[DD-r2SCAN] Si, complex formed by In at a substitutional site and Al at a substitutional site, global-minimum configuration found for each charge state (remark: the pair may not be bound): relaxation volume (charge state -2, electron reservoir at the VBM) = 16.3 Å3, V_rel (q = -2, EF = CBM) = 21.7 Å3, biaxial strain coefficient of the formation energy ((001) plane, tensile strain positive) in charge state -2, Fermi energy at the valence-band maximum = -127 meV/%, strain derivative of the defect formation energy for uniaxial stress along [110] (tensile strain positive), charge state -2, EF at the VBM, minimum over defect orientations = -62 meV/%, formation energy change per unit tensile strain under [110] uniaxial stress, highest value over orientations, q = -2, EF at the valence band maximum = -57 meV/%
[RPBE] hcp Co in P63/mmc, Re on Co's site (remark: this method missed its lab check): relaxation volume = 2.8 Å3, strain derivative of the formation energy under tensile biaxial strain in the (001) plane = -69 meV/%, ∂E_form/∂ε for [100] uniaxial loading with free lateral relaxation, tensile strain positive = -19 meV/%
[DD-r2SCAN] alpha-quartz SiO2, F in an interstitial position, global-minimum configuration found for each charge state (remark: not checked against measurements): relaxation volume (charge state -1, electron reservoir at the VBM) = 25.2 Å3, V_rel (q = -1, EF = CBM) = 4.5 Å3, biaxial strain coefficient of the formation energy ((001) plane, tensile strain positive) in charge state -1, Fermi energy at the valence-band maximum = -105 meV/%, strain derivative of the defect formation energy for uniaxial stress along [100] (tensile strain positive), charge state -1, EF at the VBM, minimum over defect orientations = -88 meV/%, formation energy change per unit tensile strain under [100] uniaxial stress, highest value over orientations, q = -1, EF at the valence band maximum = -22 meV/%
[DD-r2SCAN] cubic diamond (C), Mn at a substitutional site, global-minimum configuration found for each charge state: relaxation volume (charge state -1, electron reservoir at the VBM) = 9.0 Å3, V_rel (q = -1, EF = CBM) = 8.1 Å3, biaxial strain coefficient of the formation energy ((001) plane, tensile strain positive) in charge state -1, Fermi energy at the valence-band maximum = -472 meV/%, strain derivative of the defect formation energy under uniaxial tension along [110], charge state -1, Fermi level at the VBM = -233 meV/%